* Ag2HgSnTe2Se2 (C2): HSE06 calculated least direct gap 0.45 eV
* RePN4 (I-4): r2SCAN formation energy -0.06 eV per atom
* Tl3MoF6 (I4/m): r2SCAN density 7.15 g/cm³, energy above competing phases 4 meV/atom, cohesive energy 3.93 eV/atom
* LaInW2O8 (I-4): an independent-particle absorption spectrum (r2SCAN, shifted to HSE06's gap) calculated height of the onset of absorption above the band gap 0.20 eV, birefringence at 589 nm 0.109, refractive index at 589 nm 2.32
* Ba16CuZn3Ga4N16 (Imm2): optB86b-vdW density 5.59 g/cm³, energy above competing phases 39 meV/atom, states at Fermi level 0.35 per eV per atom
* Ca2FeH6 (Fm-3m): r2SCAN volume 9.5 Å³ per atom
* Li4Ag2BiSb (P-4m2), (201) surface plane: r2SCAN+rVV10 surface energy 0.65 J/m²
* Sc2SbTe (P4/mmm): r2SCAN+rVV10 bulk modulus 72 GPa
* ZnBeO2 (I-42d): r2SCAN density 4.91 g/cm³, energy above competing phases 43 meV/atom, cohesive energy 4.98 eV/atom
* BiCdO3 (R3): HSE06 calculated least direct gap 2.17 eV
* Pt2AgCd (I4/mmm), (111) surface plane: r2SCAN work function 4.59 eV
* BaWSiN4 (P63): r2SCAN volume 16.4 Å³ per atom
* Hg3Cd5As4Br4 (P2/m): perturbation theory for the dielectric response (r2SCAN) electronic permittivity behind the polarons 6.94
* Ca4FeAl5Si6O24(OH)2 (Pm): r2SCAN+U, with HSE06's ε∞ static dielectric constant 13.3
* Sb2O2(SO4) (C2/c), (001) surface plane: r2SCAN surface energy 0.25 J/m²
* La2O2Te (lanthanum oxytelluride) (I4/mmm), (103) surface plane: r2SCAN+rVV10 surface energy 0.84 J/m²
* YAg6Zn6 (Immm): r2SCAN resistivity at 300 K of a square wire 8 nm wide in r2SCAN, with any correction for spin-orbit coupling 29.1 μΩ cm, Drude lifetime of the electrons at 300 K 10.2 fs, phonon-limited resistivity at 77 K by Ziman's formula in r2SCAN, with any correction for spin-orbit coupling 3.73 μΩ cm, plasma energy in r2SCAN 5.05 eV, rise of the phonon-limited resistivity with temperature at 300 K in r2SCAN, with any correction for spin-orbit coupling 0.347 % per K, ratio of the highest to the lowest resistivity by direction in r2SCAN, with any correction for spin-orbit coupling 1.22
* La3Ag3Bi4 (I-43d), temperature: 900, bands: hse06, carriers: holes, doping: 19: AMSET without the carriers' screening of phonons (r2SCAN's bands fitted to HSE06's, with spin-orbit coupling) mobility of holes at 900 K by AMSET 26 cm²/(V s), mobility of holes at 900 K by AMSET along the second-best axis 26 cm²/(V s), share of polar phonons in the pure crystal's scattering of holes at 900 K 94 %, rate at which polar phonons scatter holes in the pure crystal at 900 K 60.2 per ps, mobility with 10¹⁹ holes per cm³ at 900 K by AMSET 24 cm²/(V s), conductivity with 10¹⁹ holes per cm³ at 900 K by AMSET 89 S/cm
* Ba2CuO3 (P42/mmc): r2SCAN+U formation energy -2.23 eV per atom
* Al4GeAs2Se (I-4): r2SCAN shear modulus 40 GPa, Young's modulus 102 GPa
* Sr2CaLaIr (P4/mmm): r2SCAN mean ε2 of the transitions between bands from 800 to 2500 nm 27.3, mean absorption of a small sphere in water from 700 to 1350 nm 8.8 μm² per μm³, mean absorption of a small sphere in water from 400 to 700 nm 32.0 μm² per μm³
* CuMnPt2O6 (Cmmm), temperature: 300: Boltzmann equation in r2SCAN+U (remark: without scattering by spins) mean lattice thermal conductivity in r2SCAN+U at 300 K 22.9 W/(m K), lattice thermal conductivity in its worst direction at 300 K by the Boltzmann equation in r2SCAN+U 14.91 W/(m K), ratio of the best direction's lattice thermal conductivity to the worst's at 300 K by the Boltzmann equation in r2SCAN+U 2.19
* Y2SnSbTe3 (R3m): vdW-DF-cx formation energy -0.90 eV per atom
* Nd2BiTe4 (Imma): r2SCAN+rVV10 formation energy -1.18 eV per atom
* Li5TaO5 (C2/m), temperature: 300, grain: 20: Boltzmann equation in the hybrid HSE06 mean lattice thermal conductivity at 300 K by the Boltzmann equation in HSE06 4.33 W/(m K), lattice thermal conductivity in its worst direction at 300 K by the Boltzmann equation in HSE06 3.27 W/(m K), ratio of the best direction's lattice thermal conductivity to the worst's at 300 K by the Boltzmann equation in HSE06 1.93, mean width of the phonons, as a share of their frequency, at 300 K by the Boltzmann equation in HSE06 6.16 %, share of the lattice thermal conductivity that is tunnelling between modes at 300 K by the Boltzmann equation in HSE06 15.87 %, mean lattice thermal conductivity in HSE06 at 300 K in grains of 20 nm 2.6 W/(m K)
* Ba4Cu2Sc2O9 (Fmmm): r2SCAN+U formation energy -2.76 eV per atom
* ScMnRh2 (P4/mmm), (110) surface: r2SCAN work function 4.05 eV
* LaTe (P-6m2): r2SCAN formation energy -1.75 eV per atom; vs experiment: LaTe (Fm-3m): formation enthalpy = -279.2 kJ/mol, or -1.447 eV/atom (298 K, Knudsen effusion mass spectrometry)
* SrAg2Si2 (I4/mmm), (101) surface plane: r2SCAN work function 2.43 eV
* MgCd3Sb8 (C222), temperature: 300, bands: hse06, carriers: holes, doping: 19: perturbation theory (r2SCAN) electronic permittivity, as AMSET was given it 16.5
* PON (phosphoryl nitride) (P41): r2SCAN density 2.75 g/cm³, energy above competing phases 15 meV/atom, cohesive energy 4.94 eV/atom
* CaInSe2 (Fd-3m): r2SCAN+rVV10 shear modulus 27 GPa, Young's modulus 69 GPa